Simulation summary

With PBE0-D3(BJ), we obtain for the gas-phase reaction Ir(EtCp)(chd) → Ir(EtCp) + chd (chd: 1,3-cyclohexadiene) a shortest Ir-C separation between the reactant's central atom and its leaving ligand of 2.104 Å, a maximum Ir–C bond distance to the dissociating ligand in the undissociated reactant of 2.123 Å, a total Mayer-Wiberg bond order to the leaving ligand of 1.97, a sum of Bader atomic charges over the leaving ligand in the reactant of -0.31 e and a vertical electronic dissociation energy (unrelaxed fragments) of 708 kJ/mol. Calculations on the gas-phase reaction Ir(Me-amd)(cod) → Ir(Me-amd) + cod (Me-amd: N,N'-dimethylacetamidinato, cod: 1,5-cyclooctadiene) with PBE0-D3(BJ) yield a shortest Ir-C separation between the reactant's central atom and its leaving ligand of 2.086 Å, a maximum Ir–C bond distance to the dissociating ligand in the undissociated reactant of 2.105 Å, a total Mayer-Wiberg bond order to the leaving ligand of 2.31, a sum of Bader atomic charges over the leaving ligand in the reactant of -0.26 e and a vertical electronic dissociation energy (unrelaxed fragments) of 653 kJ/mol. With PBE0-D3(BJ), we obtain for the gas-phase reaction IrCp(C4H6) → Ir(C4H6) + Cp (C4H6: butadiene) a shortest Ir-C separation between the reactant's central atom and its leaving ligand of 2.178 Å, a maximum Ir–C bond distance to the dissociating ligand in the undissociated reactant of 2.248 Å, a total Mayer-Wiberg bond order to the leaving ligand of 1.42, a sum of Bader atomic charges over the leaving ligand in the reactant of -0.23 e and a vertical electronic dissociation energy (unrelaxed fragments) of 591 kJ/mol. Calculations on the gas-phase reaction Ir(allyl)(cod) → Ir(allyl) + cod (cod: 1,5-cyclooctadiene) with PBE0-D3(BJ) yield a shortest Ir-C separation between the reactant's central atom and its leaving ligand of 2.123 Å, a maximum Ir–C bond distance to the dissociating ligand in the undissociated reactant of 2.140 Å, a total Mayer-Wiberg bond order to the leaving ligand of 2.07, a sum of Bader atomic charges over the leaving ligand in the reactant of -0.20 e and a vertical electronic dissociation energy (unrelaxed fragments) of 554 kJ/mol.